First-principles data

Task: estimate the PBEsol on HSE06 geometries result for the Zn_Al-C_Al associate in corundum (aluminum oxide) (charge +3, spin 3/2, about C3 symmetry, nucleus: Al with 6 O at 1.84 to 2.00 Å, 1.86 Å from the atom with the most spin, mean of 3 alike) (remark: a state with opposed spins is lower; the ground state is unsure).
Answer: quadrupole coupling eQVzz/h of ²⁷Al 2.53 MHz and net spin on the atom (in its Voronoi cell) -0.004 electrons

Task: estimate the PBEsol on HSE06 geometries result for Ga on Al's site next to Mg on Al's site in wurtzite AlN (space group P63mc) (charge 0, spin 1/2, about Cs symmetry, nucleus: Al with 4 N at 1.87 to 1.90 Å, 1.9 Å from the atom with the most spin, mean of 2 alike).
Answer: quadrupole coupling eQVzz/h of ²⁷Al 4.49 MHz and net spin on the atom (in its Voronoi cell) 0.000 electrons